According to scalar-relativistic r2SCAN, an isolated pair of neutral N and Al atoms (lowest electronic state found) has a HOMO energy at 0.3 Å of -8.52 eV, a HOMO energy at 0.35 Å of -7.63 eV, a HOMO energy at 0.4 Å of -6.78 eV, a HOMO energy at 0.45 Å of -6.20 eV, a HOMO energy at 0.5 Å of -5.87 eV and a HOMO energy at 0.6 Å of -5.66 eV.